Calculations on a Si dangling bond (backed by three Si, a centre of the Pb family) near the interface of Si4O5N2 on Si(001) (0.9 Å into the Si from interface 1) with HSE (remark: one site in one model; one charge is only metastable; this method failed its lab check) yield a defect level (+1/0) above EV of silicon of -0.16 eV, a separation of the Si conduction-band bottom from the +1/0 charge-state transition level, E_CBM − ε of 1.28 eV, a (+1/0) charge transition level above the VBM of amorphous Si4O5N2 of 2.34 eV and a depth of the (+1/0) defect level below the conduction band edge of amorphous Si4O5N2 of 3.66 eV.
Calculations on an adlayer of NH2 on Mo(321) (1.11 nm² cell) with r2SCAN+rVV10//rev-vdW-DF2 yield an average formation energy per adsorbate at a coverage of 0.9 nm⁻², relative to gas-phase NH3 and H2 of -1.87 eV, an average formation energy per adsorbate at a coverage of 3.6 nm⁻², relative to gas-phase NH3 and H2 of -1.78 eV, an average formation energy per adsorbate at a coverage of 5.4 nm⁻², relative to gas-phase NH3 and H2 of -1.64 eV, an average formation energy per adsorbate at a coverage of 7.2 nm⁻², relative to gas-phase NH3 and H2 of -1.51 eV, an average formation energy per adsorbate at a coverage of 9.0 nm⁻², relative to gas-phase NH3 and H2 of -1.36 eV and an average formation energy per adsorbate at a coverage of 10.8 nm⁻², relative to gas-phase NH3 and H2 of -1.19 eV.
Calculations on the etch step *Al + *OH + HCl(g) → *Al-Cl + H2O(g) (HCl turning OH into H2O) on amorphous Al2O3 slab with an areal density of 7.2 OH per nm² (lateral cell area of 1.11 nm²) with r2SCAN+rVV10 (remark: one patch of a glass that a learned potential made; the saddle covers only a later part of the step; the surface is metastable, as it has a lower form) yield a ZPVE correction to the energy barrier measured from the first point of the pathway of 0.09 eV and a ZPE correction to ETS (referenced to separated reactants) of 0.15 eV.
With transition-state theory on rev-vdW-DF2//r2SCAN+rVV10, we obtain for the reaction [C4H7O2]* + Ru(EtCp)2 → EtCp* + [C4H7O2]Ru(EtCp) (Ru(EtCp)2 = bis(ethylcyclopentadienyl)ruthenium) at a full inhibitor layer of butanoic acid (bound by nPrCOOH + NH2* → C4H7O2* + NH3; 4.3 per nm²) on a-Si3N4 with 4.3 NH2/nm² and 4.3 NH/nm² (at a gas pressure of 10 Pa, in a 1.16 nm² simulation cell) (remark: not checked against measurements; from a constrained structure, not a true saddle; its edge-sharing tetrahedra may be unusually reactive; one patch of a glass that a learned potential made; the slab has a lower form; with estimated vibrations) a common logarithm of the forward reaction rate coefficient (per second, from the adsorbed state) at 250 °C of -66.9.